First-principles data

Formula; Space group; Theory; Remark; Highest optical phonon frequency at Γ [cm⁻¹]
intermetallic VMn2Sn; P4/mmm; SevenNet-0 (machine-learned potential); without LO-TO splitting; 247
ScPd8; I4/mmm; GGA-PBEsol; without LO-TO splitting; 224
intermetallic Hf5MoIr4; P4/mmm; SevenNet-l3i5 (machine-learned potential); without LO-TO splitting; 178
Hg2Mn3Se4Te; Imm2; MACE-MPA-0 (machine-learned potential); without LO-TO splitting; 196
Pb2CdHgSe4 (lead cadmium mercury selenide); I-42m; PET-OMAD-S (machine-learned potential); without LO-TO splitting; 158
intermetallic Pt5Pd3; R-3m; EAM (force field); without LO-TO splitting; 222
Pd4NiCuSn2; Pmmm; GGA-PBEsol; without LO-TO splitting; 223
KScTe2 (potassium scandium telluride); P63/mmc; GGA-PBEsol; without LO-TO splitting; 247